{"compound": "SnSr2Tl2Zn", "space_group": "Cm", "method": "DFT (r2SCAN)", "magnetic moment per atom [Bohr magnetons per atom]": 0.0}